Computed values

hexagonal Y3Mg3PtAu2 (P-62m, hexagonal) by r2SCAN -> imaginary part of the interband dielectric function at 0.5 eV 77, imaginary part of the interband dielectric function at 0.75 eV 53, imaginary part of the interband dielectric function at 1 eV 32, imaginary part of the interband dielectric function at 1.25 eV 23, imaginary part of the interband dielectric function at 1.5 eV 15, imaginary part of the interband dielectric function at 2 eV 17
monoclinic KAm2F8 (C2/m, monoclinic) by r2SCAN -> number of 3p electrons per potassium atom in filled states 6.0, occupied K 3p band center relative to the Fermi level -11.78 eV, number of 6d electrons per americium atom in filled states 1.0, occupied Am 6d band center relative to the Fermi level -4.96 eV, number of 5f electrons per americium atom in filled states 5.8, occupied Am 5f band center relative to the Fermi level -1.16 eV